First-principles data

tetragonal Cu1 Ga4 Pt1 [P4/mmm, no. 123] by vdW-DF-cx -> calculated band gap 0.00 eV
orthorhombic Br3 Cl3 Cs2 Li4 [I222, no. 23] by PBEsol -> energy of formation -1.81 eV per atom